amorphous oxide of Ga and Zn in the atomic ratio 1:2, O atom (bonded to 1 Ga and 2 Zn at 1.83 to 2.00 Å), defect-free, quenched sample 7 by r2SCAN meta-GGA (remark: such values missed their lab check; a learned potential made the glass) -> nuclear quadrupole coupling constant C_Q of ¹⁷O 3.27 MHz, EFG asymmetry parameter η 0.80
a-InGaZnO4 obtained at a quenching rate of 3 K ps⁻¹, O atom (bonded to 3 In and 1 Ga at 2.04 to 2.36 Å), defect-free, quenched sample 6 by HSE06 on r²SCAN geometries (remark: such values missed their lab check; a learned potential made the glass) -> nuclear quadrupole coupling constant C_Q of ¹⁷O 1.42 MHz
amorphous Ga-Zn oxide (Ga:Zn = 2:1), O atom (bonded to 1 Ga and 2 Zn; 2.79 Å from the defect) at interstitial H (charge -1; as a hydroxyl; nearest metals Zn at 2.3 Å, Ga at 2.5 Å, Ga at 3.1 Å, Zn at 3.4 Å and Ga at 3.4 Å) by HSE06 on r²SCAN geometries (remark: such values missed their lab check; a learned potential made the glass; metals trap two of the electrons) -> nuclear quadrupole coupling constant C_Q of ¹⁷O 6.15 MHz
amorphous In-Zn oxide (In:Zn = 1:5), O atom (bonded to 2 In and 2 Zn; 2.90 Å from the defect) at an O vacancy holding one H (charge +1; as H on metal; the missing O was bonded to 4 Zn; nearest metals Zn at 1.9 Å, Zn at 1.9 Å, Zn at 2.1 Å, Zn at 2.6 Å and Zn at 3.2 Å) by LAK on r²SCAN geometries (remark: such values missed their lab check; a learned potential made the glass) -> nuclear quadrupole coupling constant C_Q of ¹⁷O -2.20 MHz